Hf(TeO3)2 in P21/c | r2SCAN+rVV10 | V/N 17.9 Å³ per atom
Ge<sub>3</sub>SiS<sub>8</sub> in C2 | r2SCAN+rVV10 | V/N 24.1 Å³ per atom